With AM05, we obtain for ordered CaHf₀.₅Zr₁.₅Ir₂ (C222) (remark: doubtful: it includes the strain energy of another functional's geometry) an energy of mixing from CaHf2Ir2 and CaZr2Ir2 in the I4/mmm structure of 0.752 meV/atom.